crystal, symmetry, system, functional, remark, result, experiment
TaNiGe, P63mc, -, PET-OMat-S (machine-learned potential), -, formation energy -0.34 eV/atom, -
V2Co3, I4/mmm, -, r²SCAN, -, length of lattice vector a 2.539 Å; unit-cell parameter c 17.75 Å; density ρ 8.092 g/cm³; average distance from each atom to its closest neighbor 2.463 Å; shortest V–neighbor distance in the first coordination shell 2.499 Å; first-shell V bond distance (max.) 2.610 Å, -
Pb3SnTe4, "P4/mmm, tetragonal", -, LDA, -, cell volume per atom 31.8 Å^3/atom, -
B2 MnPd, -, +1% biaxial strain in the (110) plane, r²SCAN+rVV10, not the ground state, calculated band-gap energy 0.00 eV, "unstrained MnPd (P4/mmm): band gap = 0 eV (metallic, no gap)"
SnGe, Pmma, -, r²SCAN, -, cell volume per atom 28.9 Å^3/atom, -
ZrSnSe2Te2, "P3m1, trigonal", -, PET-OMat-S (machine-learned potential), doubtful: it includes the strain energy of another functional's geometry, formation energy -0.65 eV/atom, -
Zn2HgTe3, "I212121, orthorhombic", -, rVV10, doubtful: it includes the strain energy of another functional's geometry, formation energy referenced to the P6422 phases of ZnTe and HgTe 9.722 meV/atom, -
InGa4N2As3, "R3m, rhombohedral", -, PBEsol, -, cell volume per atom 18.8 Å^3/atom, -
NiCuIn4, "P4/mmm, tetragonal", at 1.5 GPa, r²SCAN, -, volume change -1.722 %, -
BaPd3Ga2, "P6/mmm, hexagonal", -, AM05, -, formation energy -0.77 eV/atom, -
ZrTa2Rh9, "P-3m1, trigonal", -1% uniaxial strain along [11-20], HSE06, -, "near-Fermi-level density of states (DOS, window half-width ≈ 0.4 eV) 0.406 states/eV per atom; energy difference ΔE with respect to the unstrained lattice 1.985 meV/atom; σ (uniaxial, tension positive) -4.453 GPa", -
Mg3Zn4S5Se2, "R3m, rhombohedral", -, mBJ, -, harmonic mean of the directional hole effective masses 0.899 m_0, -